r²SCAN predicts that Hf4InC2Sb (P-6m2) (at 2.5 GPa) has a volumetric strain of -1.622 %. r²SCAN gives SnGe12Si (R3m) (at 8 GPa) a volumetric strain of -8.877 %. r²SCAN predicts that Sc6NiPt3Cu6 (P-6) (at 3 GPa) has a volumetric strain of -2.474 %. HSE06 predicts that Ag2MgSiO4 (I-4) (at 6 GPa) has a volumetric strain of -4.903 %. HSE06 predicts that Ba3W2O9 (R-3m) (at 1.5 GPa) has a volumetric strain of -1.386 %. HSE06 predicts that chalcopyrite ZnGeAs2 (I-42d) (at 0.5 GPa) has a volumetric strain of -0.688 %. HSE06+D3 predicts that niobium pentafluoride (P4/n) (at 4.5 GPa) has a volumetric strain of -15.93 %. r²SCAN gives MgCd2Hg2S5 (R3m) (at 2 GPa) a volumetric strain of -3.068 %. r²SCAN gives ditungsten boride (I4/mcm) (at 6 GPa) a volumetric strain of -1.662 %. r²SCAN gives Mn2NiMoO6 (R3) (at 6 GPa) (remark: doubtful) a volumetric strain of -2.939 %. r2SCAN+D3(BJ) gives C5FeO5 (C2/c) (at 3 GPa) a volumetric strain of -14.65 %. r2SCAN+D3(BJ) gives Zr3Se2 (I4/mmm) (at 3 GPa) a volumetric strain of -4.011 %. r²SCAN predicts that Fe4Pt5Ni (P4/mmm) (at 1.5 GPa) has a volumetric strain of -0.648 %. r²SCAN predicts that Sn3Si3C8 (R3m) (at 4.5 GPa) has a volumetric strain of -2.413 %. r²SCAN gives Nb3Si2 (P4/mbm) (at 10 GPa) a volumetric strain of -4.394 %. r²SCAN predicts that Cr3S4 (R-3) (at 4 GPa) has a volumetric strain of -4.367 %.